| compound | space group | case | theory | γ_surf [J/m2] |
|---|---|---|---|---|
| Na2GeTeO6(10-11) surface | P-31c, No. 163 | O-terminated, with Na beneath | r2SCAN | 0.95 |
| BaPt3Au2(10-10) surface | P6/mmm, No. 191 | terminated by a half-occupied layer of BaPt, with Au beneath | r2SCAN | 1.25 |
| UPtGa5(1 1 2) surface | P4/mmm, No. 123 | terminated by 2 Ga, with UPtGa beneath | r2SCAN | 1.16 |
| Cs2Li3GaO4(0 1 0) surface | Ibam, No. 72 | Li-terminated, with Cs beneath | r2SCAN | 0.66 |
| MgGe2O5(0 0 1) surface | P-1, No. 2 | terminated by a half-occupied layer of Ge, with O beneath | r2SCAN | 1.47 |
| zavaritskite (BiOF) | - | (1 0 0) face, BiOF-terminated, with BiOF beneath | r2SCAN | 0.56 |
| ErAuAl(1 0 1) surface | Pnma, No. 62 | ErAu-terminated, with Er beneath | r2SCAN | 1.25 |
| CaPdSn(0 0 1) surface | Pnma, No. 62 | Ca-terminated, with Pd beneath | r2SCAN | 1.06 |
| NbRu2Ir(1 1 1) surface | P4/mmm, No. 123 | NbRu2Ir-terminated, with NbRu2Ir beneath | r2SCAN | 2.58 |
| Nb4Co4Si7 | I4/mmm | (100) surface, ending in 2 Si over Si | r2SCAN | 2.29 |
| LaMnSi2(1 5 0) surface | Cmcm, No. 63 | Mn-terminated, with Si beneath | r2SCAN | 1.01 |
| SnF3 | Fm-3m | (100) surface, ending in F over Sn2F4 | r2SCAN | 0.10 |
| Ru2Pt3 | R-3m | (01-12) surface, ending in Ru over Pt | r2SCAN | 2.37 |
| Ca2SiB2O7 | P-421m | (100) surface, ending in O over Ca | r2SCAN | 0.96 |
| Ag2CuTaTe4 | P-42m | (001) surface, ending in half a plane of Cu over 2 Te | r2SCAN+rVV10 | 0.48 |
| As2Se3(2 0 1) surface | Pnma, No. 62 | Se-terminated, with As3Se3 beneath | r2SCAN+rVV10 | 0.24 |